Crystal & Symmetry & System & Theory & Remark & Result \\
\hline
YTi$_{2}$O$_{5}$ & Pmn2$_{1}$ & - & r2SCAN+U & - & density 4.30 g cm⁻³ \\
AgZnGaS$_{3}$ & Cm & - & DD-r2SCANH with spin-orbit coupling & - & calculated VBM–CBM gap 2.3 eV \\
zircon-type HoCrO$_{4}$(1 0 0) & - & - & DFT-r2SCAN & - & work function 5.2 eV \\
Ag$_{4}$HfTe$_{4}$ & I-42m & - & Boltzmann equation in r2SCAN & - & wave-like tunneling fraction of the lattice thermal conductivity at 300 K from the Boltzmann transport equation with r2SCAN 9.72 %; κ$_{ph}$ anisotropy ratio (max/min, 300 K, r2SCAN-BTE) 1.51; smallest principal value of the lattice thermal conductivity tensor at 300 K from the Boltzmann transport equation with r²SCAN 0.60 W m⁻¹ K⁻¹; average phonon linewidth-to-frequency ratio at 300 K from the Boltzmann transport equation with r2SCAN 6.08 %; average κ$_{L}$ (r2SCAN, 300 K) 0.80 W m⁻¹ K⁻¹ \\
Tl2SnP2S6 & P-3m1 & - & r2SCAN+rVV10 & - & density 4.89 g cm⁻³; energy relative to competing phases 32 meV per atom; cohesive energy E$_{c}$ 3.48 eV atom⁻¹ \\
Cu3 Nd1 S3 & P-31m & - & DFT-HSE06 & - & static dielectric constant ε$_{0}$ 15 \\
Ti$_{2}$AlN MAX phase & - & - & DFT-r2SCAN & - & r2SCAN resistivity of a square wire of width 8 nm at 300 K, including any spin-orbit correction 29.0 μΩ-cm; Drude relaxation time at 300 K 17.6 fs; phonon-limited resistivity at 77 K from the Ziman formula (r2SCAN, including any spin-orbit correction) 0.95 μΩ-cm; Drude plasma frequency calculated with r2SCAN 3.94 eV; relative increase in electron-phonon resistivity with temperature at 300 K in r²SCAN (spin-orbit correction included, if any) 0.456 % per K; resistivity anisotropy ρ$_{max}$/ρ$_{min}$ (r2SCAN, with any spin-orbit correction) 1.51 \\
VCoB3 & Cmcm & - & time-dependent r2SCAN & - & energy of the dominant peak in the electron energy-loss spectrum from time-dependent DFT 25.5 eV \\
BaHgS2 & Pmc21 & - & DEVSIM, from AMSET on HSE06's bands & - & on-state drain current per unit width of the n-channel device 497 μA/μm \\
A-site-ordered perovskite BaLaCo2O6 & P4/mmm & - & DFT-PBEsol & - & average phonon-limited current spin polarization 49 %; maximum spin polarization of the phonon-limited current over all directions 51 %; absolute value of the average spin polarisation of the phonon-limited current 49 %; electron-phonon resistivity at 300 K along the direction of highest conductivity 32.27 μΩ-cm \\
Er$_{3}$Ga$_{5}$O$_{12}$ & Ia-3d & - & HSE06+D3 & 4f levels left out & calculated VBM–CBM gap 5.5 eV \\
V$_{8}$Rh & R-3 & spin-orbit: if heavy & DFT-r2SCAN & - & r2SCAN resistivity of a square wire of width 8 nm at 300 K, including any spin-orbit correction 32.9 μΩ-cm \\